First-principles data

La2O3 in R-3 was studied in DFT (r2SCAN), where its mean Bader basin volume (La) equals 20.5 Å³ and its mean Bader basin volume (O) equals 17.8 Å³. RbUO2(AsO4) in C2/c was studied in DFT (r2SCAN), where its mean Bader basin volume (Rb) equals 25.4 Å³, its mean Bader basin volume (U) equals 15.0 Å³, its mean Bader basin volume (As) equals 8.0 Å³ and its mean Bader basin volume (O) equals 18.0 Å³. Within DFT (r2SCAN), ZnSnP2O7 in P-1 is found to have a mean Bader basin volume (Zn) of 11.6 Å³, a mean Bader basin volume (Sn) of 22.2 Å³, a mean Bader basin volume (P) of 2.8 Å³ and a mean Bader basin volume (O) of 16.5 Å³. Within DFT (r2SCAN), Nb2NiS4 in C2/m is found to have a mean Bader basin volume (Ni) of 10.4 Å³, a mean Bader basin volume (Nb) of 12.8 Å³ and a mean Bader basin volume (S) of 20.5 Å³. Within r²SCAN+rVV10, KLiHg2I6 in R-3 is found to have a mean Bader basin volume (K) of 21.8 Å³, a mean Bader basin volume (Li) of 4.1 Å³, a mean Bader basin volume (Hg) of 30.8 Å³ and a mean Bader basin volume (I) of 51.7 Å³. La8AgZn2 in C2/m was studied in DFT (r2SCAN), where its mean Bader basin volume (La) equals 31.1 Å³, its mean Bader basin volume (Ag) equals 34.8 Å³ and its mean Bader basin volume (Zn) equals 31.3 Å³. C10H6O4 in Fdd2 was studied in r²SCAN+rVV10, where its mean Bader basin volume (C) equals 9.6 Å³, its mean Bader basin volume (H) equals 5.9 Å³ and its mean Bader basin volume (O) equals 15.7 Å³. Within r²SCAN+rVV10, CuMo6Te6 in C2/m is found to have a mean Bader basin volume (Cu) of 14.5 Å³, a mean Bader basin volume (Mo) of 15.2 Å³ and a mean Bader basin volume (Te) of 35.5 Å³. Within DFT (r2SCAN), ScNbPd14 in P4/mmm is found to have a mean Bader basin volume (Sc) of 9.5 Å³, a mean Bader basin volume (Nb) of 12.5 Å³ and a mean Bader basin volume (Pd) of 15.8 Å³. Within r²SCAN+rVV10, Y5BiSb4 in Immm is found to have a mean Bader basin volume (Y) of 16.9 Å³, a mean Bader basin volume (Bi) of 43.5 Å³ and a mean Bader basin volume (Sb) of 42.6 Å³. Within DFT (r2SCAN), Mg4In2Ga in Immm is found to have a mean Bader basin volume (Mg) of 8.9 Å³, a mean Bader basin volume (In) of 37.0 Å³ and a mean Bader basin volume (Ga) of 47.4 Å³. Within DFT (r2SCAN), CuAgZn6 in P4/mmm is found to have a mean Bader basin volume (Cu) of 13.1 Å³, a mean Bader basin volume (Ag) of 17.7 Å³ and a mean Bader basin volume (Zn) of 13.5 Å³. Ag8Zn3In2 in P2/m was studied in DFT (r2SCAN), where its mean Bader basin volume (Ag) equals 18.7 Å³, its mean Bader basin volume (Zn) equals 14.4 Å³ and its mean Bader basin volume (In) equals 20.1 Å³. Within r²SCAN+rVV10, Sr2Ca4Sb3F2 in I4/mmm is found to have a mean Bader basin volume (Sr) of 21.7 Å³, a mean Bader basin volume (Ca) of 14.4 Å³, a mean Bader basin volume (Sb) of 54.3 Å³ and a mean Bader basin volume (F) of 15.1 Å³. Within r²SCAN+rVV10, BaGeSe3 in Cmce is found to have a mean Bader basin volume (Ba) of 27.9 Å³, a mean Bader basin volume (Ge) of 15.7 Å³ and a mean Bader basin volume (Se) of 33.6 Å³. Within DFT (r2SCAN), Nb4W3Cr in P4/mmm is found to have a mean Bader basin volume (Nb) of 14.7 Å³, a mean Bader basin volume (W) of 19.2 Å³ and a mean Bader basin volume (Cr) of 14.4 Å³.